Simulation summary

| compound | symmetry | system | theory | remark | result |
|---|---|---|---|---|---|
| famatinite-type In0.75Ga0.25As | I-42m | [001] axis strained uniaxially by +3% | BEEF-vdW | - | ΔE vs. the undeformed cell 3.913 meV atom⁻¹; uniaxial stress σ (positive in tension) 1.517 GPa |
| trigonal YLuN2 | P-3m1 | +1.2% biaxial strain parallel to (0001) | WC | - | ΔE vs. the undeformed cell 4.833 meV atom⁻¹; average of the two in-plane principal stresses (tension taken as positive) 4.641 GPa |
| trigonal InAlWO6 | P-31c | -2.4% biaxial strain parallel to (11-20) | MACE-MPA-0+D3(BJ) (machine-learned potential) | - | ΔE vs. the undeformed cell 12.05 meV atom⁻¹; average of the two in-plane principal stresses (tension taken as positive) -7.433 GPa |
| monoclinic KAuPSe3 | C2/m | [100] axis strained uniaxially by -1.2% | DFT (PBEsol) | - | ΔE vs. the undeformed cell 0.321 meV atom⁻¹; uniaxial stress σ (positive in tension) -0.293 GPa |
| orthorhombic Ca3SiO | Imma | [100] axis strained uniaxially by +1% | DFT-LDA | - | ΔE vs. the undeformed cell 0.821 meV atom⁻¹; uniaxial stress σ (positive in tension) 1.353 GPa |
| monoclinic Nb2Ni7 | C2/m | under +4.5% shear between [100] and [010] | MACE-MPA-0 (machine-learned potential) | - | ΔE vs. the undeformed cell 7.733 meV atom⁻¹; shear stress component 4.443 GPa |
| monoclinic CaLa2Ni4Ga2 | C2/m | under +0.75% shear between [001] and [010] | MACE-MPA-0 (machine-learned potential) | - | ΔE vs. the undeformed cell 0.083 meV atom⁻¹; shear stress component 0.185 GPa |
| trigonal PtNiCu2Al6 | P3m1 | +1% biaxial strain parallel to (0001) | EAM (force field) | - | ΔE vs. the undeformed cell 1.366 meV atom⁻¹; average of the two in-plane principal stresses (tension taken as positive) 1.350 GPa |
| orthorhombic Ag3PSe4 | Pmn21 | +3% biaxial (001) strain at constant perpendicular cell length | r2SCAN meta-GGA | - | ΔE vs. the undeformed cell 12.99 meV atom⁻¹; average of the two in-plane principal stresses (tension taken as positive) 2.679 GPa |
| tetragonal CrPt5 | P4/mmm | -0.5% biaxial strain parallel to (001) | DFT (PBEsol) | - | ΔE vs. the undeformed cell 0.847 meV atom⁻¹; average of the two in-plane principal stresses (tension taken as positive) -2.118 GPa |
| Sc2Hg3Sb4 | P-43m | +3.6% uniaxial strain along [110], other dimensions held | DFT (PBEsol) | - | ΔE vs. the undeformed cell 7.888 meV atom⁻¹; uniaxial stress σ (positive in tension) 2.297 GPa |
| high quartz (silicon dioxide) | - | [0001] axis strained uniaxially by -2.4% | MACE-MPA-0 (machine-learned potential) | - | ΔE vs. the undeformed cell 2.529 meV atom⁻¹; uniaxial stress σ (positive in tension) -2.313 GPa |
| trigonal Pb6SSe4Te | P3m1 | +2.4% biaxial (0001) strain at constant perpendicular cell length | N12 | - | ΔE vs. the undeformed cell 8.025 meV atom⁻¹; average of the two in-plane principal stresses (tension taken as positive) 2.035 GPa |
| Rh3Zn2Sb | P-3m1 | -1.6% uniaxial strain along [11-20] | DFT (PBEsol) | doubtful: a reported test of magnetic order or of stability may not show what is said of it | ΔE vs. the undeformed cell -1.210 meV atom⁻¹ |
| monoclinic Bi2InO4F | C2/m | -1.6% biaxial strain parallel to (001) | MACE-MPA-0 (machine-learned potential) | - | ΔE vs. the undeformed cell 4.145 meV atom⁻¹; average of the two in-plane principal stresses (tension taken as positive) -2.968 GPa |
| 21R-carborundum | R3m | under +4.5% shear between [1-100] and [0001] | MEAM (force field) | - | ΔE vs. the undeformed cell 7.549 meV atom⁻¹; shear stress component 5.298 GPa |